First-principles data

According to DFT-PBEsol, Hf3Si2(100) (P4/mbm, No. 127) (10.5 Å film) has a surface energy per unit area of 2.6 J m⁻².